DFT results

1. the gas-phase silylation WH2Cp2 + SiH4 → WH2(SiH3)Cp + CpH: ωB97X-D3(BJ) (remark: a ground state's spin is unsure) ΔS of reaction at 1 bar and 298 K 85.3 J/(mol K), ΔZPVE from reactants to products -5.0 kJ/mol
2. the gas-phase reaction HN(CH3)2 + Si(O)(OSiH3)2 → Si(OH)(OSiH3)2(N(CH3)2), second reactant: a molecular model of a silanone, which is an Si=O; surface modeled: silica: ωB97X-D3(BJ) ΔS of reaction at 1 bar and 298 K -164.8 J/(mol K), ΔZPVE from reactants to products 4.0 kJ/mol
3. the gas-phase oxidative addition MoI4 + SiH4 → MoH(SiH3)I4: ωB97X-D3(BJ) (remark: a species has a lower, rearranged form) ΔS of reaction at 1 bar and 298 K -141.3 J/(mol K), ΔZPVE from reactants to products 8.0 kJ/mol
4. gas-phase abstraction pathway from SiCl4 + H to SiCl3 + HCl: ωB97X-D3(BJ) ΔS of reaction at 1 bar and 298 K 60.8 J/(mol K), ΔZPVE from reactants to products 11.7 kJ/mol
5. silyl-transfer reaction CuI + Si2H6 → Cu(SiH3) + SiH3I in the gas phase: ωB97X-D3(BJ) ΔS of reaction at 1 bar and 298 K 6.4 J/(mol K), ΔZPVE from reactants to products -0.1 kJ/mol
6. gas-phase reaction HCl + cyclo[NHSiH2NHSiH2] → NH2SiH2NHSiH2Cl, second reactant: a molecular model of a silazane ring of two Si; surface modeled: silicon nitride: ωB97X-D3(BJ) (remark: a structure keeps a stray imaginary mode) ΔS of reaction at 1 bar and 298 K -110.6 J/(mol K), ΔZPVE from reactants to products 15.9 kJ/mol
7. gas-phase reaction Zr(N(CH3)2)4 + Si(OH)(NH2)3 → Zr(OSi(NH2)3)(N(CH3)2)3 + HN(CH3)2, second reactant: a molecular model of a silanol on nitride; surface modeled: silicon nitride: ωB97X-D3(BJ) (remark: the new group bends back onto the metal, which a surface may not allow) ΔS of reaction at 1 bar and 298 K -27.3 J/(mol K), ΔZPVE from reactants to products 7.9 kJ/mol
8. gas-phase abstraction Ir(MeCp)(chd) + OH → Ir(cyclo[C(CH2)CHCHCHCH])(chd) + H2O, chd: 1,3-cyclohexadiene: ωB97X-D3(BJ) ΔS of reaction at 1 bar and 298 K 6.4 J/(mol K), ΔZPVE from reactants to products -2.6 kJ/mol
9. the gas-phase ligand exchange HfCl4 + AlH3 → HfHCl3 + AlH2Cl: ωB97X-D3(BJ) ΔS of reaction at 1 bar and 298 K 27.4 J/(mol K), ΔZPVE from reactants to products 2.9 kJ/mol
10. the gas-phase oxidative addition Rh(C2H4)Cp + HCl → RhH(C2H4)CpCl: ωB97X-D3(BJ) ΔS of reaction at 1 bar and 298 K -144.9 J/(mol K), ΔZPVE from reactants to products 13.3 kJ/mol
11. gas-phase abstraction pathway from ScBr3 + H to ScBr2 + HBr: ωB97X-D3(BJ) ΔS of reaction at 1 bar and 298 K 34.9 J/(mol K), ΔZPVE from reactants to products 12.8 kJ/mol
12. gas-phase silylation Rh(acac)(cod) + SiH4 → Rh(SiH3)(cod) + Hacac, Hacac: acetylacetone (enol), acac: acetylacetonate, cod: 1,5-cyclooctadiene: ωB97X-D3(BJ) ΔS of reaction at 1 bar and 298 K 65.2 J/(mol K), ΔZPVE from reactants to products 4.5 kJ/mol
13. vapor-phase conversion of PtF6 and AlH(CH3)2 into PtHF5 and Al(CH3)2F by exchange of ligands: ωB97X-D3(BJ) (remark: a species has a lower, rearranged form) ΔS of reaction at 1 bar and 298 K 43.7 J/(mol K), ΔZPVE from reactants to products 2.5 kJ/mol
14. the gas-phase ligand exchange MoO2Br2 + AlH3 → MoH(O)2Br + AlH2Br: ωB97X-D3(BJ) ΔS of reaction at 1 bar and 298 K 24.3 J/(mol K), ΔZPVE from reactants to products 4.5 kJ/mol
15. gas-phase abstraction pathway from NiCl2 + H to NiCl + HCl: ωB97X-D3(BJ) ΔS of reaction at 1 bar and 298 K 30.4 J/(mol K), ΔZPVE from reactants to products 14.0 kJ/mol
16. the gas-phase protolysis Ru(C2H5)Cp(CO)2 + N2H4 → Ru(NH2NH)Cp(CO)2 + C2H6: ωB97X-D3(BJ) ΔS of reaction at 1 bar and 298 K -8.9 J/(mol K), ΔZPVE from reactants to products -2.9 kJ/mol